formula, symmetry, case, theory, remark, result
amorphous InGaZnO4 (6.9 OH/nm²), -, "etch step *Ga + *OH + HF(g) + HF(g) → *Ga-F + HF(g) + H2O(g) (HF turning OH into H2O, with a second HF as the proton's relay, with its F going to Ga), 1.16 nm^2 surface supercell", rev-vdW-DF2//r2SCAN+rVV10, "not checked against measurements; a barrierless path may exist; a higher saddle may lie on the way; one patch of a glass that a learned potential made; the product is barely a minimum; the saddle covers only a later part of the step; the saddle covers only part of the step; the surface is metastable, as it has a lower form", backward barrier from the adsorbed product state 0.01 eV
isolated N⁰–Au⁰ atom pair, -, "lowest state found, referenced to the free atoms", scalar-relativistic ωB97M-V, not checked against measurements, interaction potential at an internuclear distance of 0.5 Å 857.6 eV; interaction potential at an internuclear distance of 0.6 Å 472.1 eV; interaction potential at an internuclear distance of 0.7 Å 264.7 eV; interaction potential at an internuclear distance of 0.8 Å 152.1 eV; interaction potential at an internuclear distance of 0.9 Å 89.30 eV; interaction potential at an internuclear distance of 1 Å 52.78 eV
the gas-phase dissociative ionization e⁻ + TaCl2(OH) → TaCl2⁺ + OH + 2 e⁻, -, -, B2GP-PLYP-D3(BJ)//ωB97X-D3(BJ), not checked against measurements; a ground state's spin is unsure, thermochemical onset at 0 K 13.18 eV
gas-phase reaction Al(N(CH3)2)2(Me-amd) → AlH(N(CH3)2)(Me-amd) + CH3NCH2, -, "Me-amd: N,N'-dimethylacetamidinate", optB88-vdW//PBE0-D3(BJ), not checked against measurements, ΔHr(T = 298 K) 153.4 kJ mol⁻¹
Si(111) surface with each topmost Si atom capped by one OH, -, "Hf atom (in Cl3Hf; bonded to 3 Cl, and to 3 O of the surface) of the adsorbed product of the step O-H* + HfCl4 → O-HfCl3* + HCl, at a coverage of 0.87/nm²", HSE06 ΔSCF on r2SCAN+rVV10 geometries, "not checked against measurements; an idealized termination; the product may have lower forms; less sure, as electrons probably drifted into a level that the hole pulls down; less sure for a transition metal in a compound", XPS chemical shift of Hf 4f7/2 vs. Hf bonded to 4 Cl in HfCl4(g) -2.87 eV
amorphous InGaZnO_x (In/Ga/Zn molar ratio 5/1/3), -, "Ga atom (bonded to 4 O at 1.84 to 1.90 Å), quenched, defect-free, sample ID 4", r2SCAN with semicore states, such values missed their lab check; a learned potential made the glass, gallium-71 quadrupolar coupling C_Q -9.3 MHz
"CH4 adsorbed on a bare NiSi(010) slab, Pnma convention with the shortest lattice constant along b", -, "adsorbed as the whole molecule, 0.89 per square nanometre", r2SCAN+rVV10, "the thin slab distorts; the surface is metastable, as it has a lower form", "substrate deformation energy E_def,sub 0.00 eV; molecular deformation energy on adsorption 0.00 eV; adsorbate-surface interaction energy E_int at the adsorbed geometry -0.19 eV; ΔEc,nl on adsorption (nonlocal dispersion term) -0.12 eV; change in zero-point energy upon adsorption 0.01 eV; largest harmonic wavenumber of the adsorbed species 3148 1/cm"
CHC adlayer on the Al-terminated θ-CuAl2(001) surface, -, cell cross-section 1.46 nm^2, RPBE//rev-vdW-DF2, not checked against measurements, "average formation energy per adsorbate with respect to CH4 and H2 gases, 0.7 adsorbates/nm² 3.84 eV"
c-BN, -, "point defect H_N, net charge +2 per defect, number density 1 x 10^20/cm^3, scattering by free charge carriers excluded", r2SCAN + T-matrix and Boltzmann transport, this method missed its lab check on dopants that give free carriers; the defect's scattering is probably a little low, phonon heat conductivity at a temperature of 200 K 624 W/(m·K); phonon heat conductivity at a temperature of 400 K 284 W/(m·K); phonon heat conductivity at a temperature of 600 K 232 W/(m·K)
amorphous InGaZnO_x (In/Ga/Zn molar ratio 3/1/1), -, "O atom (bonded to 3 In and 1 Zn at 2.00 to 2.29 Å), quenched, defect-free, sample ID 2", LAK on r2SCAN geometries, such values missed their lab check; a learned potential made the glass, nuclear quadrupole coupling constant C_Q of ¹⁷O -1.94 MHz
amorphous SiO2 with 4.1 OH per nm², -, "tetraisopropoxohafnium adsorbed on a full inhibitor layer of (dimethylamino)trimethylsilane (bound by SiMe3(NMe2) + H* → SiC3H9* + C2H7N; 2.8 per nm²), less one molecule per cell,, 1.45 nm² cell, gas at 10 Pa", transition-state theory on HSE06-D3(BJ)//r2SCAN+rVV10, not checked against measurements; crowded by its periodic images; one patch of a glass that a learned potential made; the slab has a lower form; with estimated vibrations, "log10 of the equilibrium fractional coverage of the molecular (non-dissociated) precursor state at 250 °C, ignoring its reactions -7.7"
wurtzite AlN with Ca on 25% of the cation sites and Ge on 25% of the cation sites, -, "stress-free, one quasi-random Al24Ca12Ge12N48 cell", r2SCAN+rVV10, -, average Born effective charge of Al perpendicular to the c axis 2.62 e; average Born effective charge of Al along the c axis 2.72 e; average Born effective charge of Ca perpendicular to the c axis 2.17 e; average Born effective charge of Ca along the c axis 2.25 e; average Born effective charge of Ge perpendicular to the c axis 3.11 e; average Born effective charge of Ge along the c axis 3.13 e
wurtzite GaN, "P63mc, no. 186", "nearest-neighbor O_N–H_i pair, charge 0, Cs symmetry, local vibrational mode: the 4th highest of 4, in a phonon gap", r2SCAN meta-GGA, "its lab check passed, but had no case like this", deuterium isotopic shift Δν in the harmonic approximation (D substituted for the defect H) -6.8 1/cm; ratio of harmonic wavenumbers before and after replacing the H atom in the defect with deuterium 1.016; harmonic ¹⁶O → ¹⁸O isotope shift for the defect O atom -17.9 1/cm
lone Ir adatom at a step of Cu(100) whose edge runs along a close-packed row, -, -, RPBE, "the adatom is metastable, as it's lower once it enters or rearranges the surface", E_step − E_terrace (adatom at the lower step edge) -0.482 eV
the gas-phase reaction Sn(SH)4 → Sn(SH)3 + SH, -, -, ωB97M-V//PBE0-D3(BJ), not checked against measurements, bond strength as the dissociation enthalpy at T = 298 K 283.6 kJ mol⁻¹; reaction Gibbs free energy at 298 K and 1 bar 237 kJ mol⁻¹; reaction Gibbs free energy at 500 K and 1 bar 205 kJ mol⁻¹; reaction Gibbs free energy at 700 K and 1 bar 173 kJ mol⁻¹
"the aqueous cleavage of the In-O bond of In(OH)2(H2O)-OZn(OH)(H2O)2 (a cluster model of an oxide of In, Ga, Zn or Sn, such as IGZO or ITO) by HF", -, "3 further explicit waters, etchant at 1 mol/L, a path on which the metal first binds the new group", PBE0-D3(BJ)/SMD//B3LYP-D4, "this method missed its lab check; includes the metal's uptake of water; the metal may hold too few waters; forms with a further bridge, which can be much lower, were left out", "product-complex free energy at 25 °C, referenced to the free reactants -18.5 kJ mol⁻¹"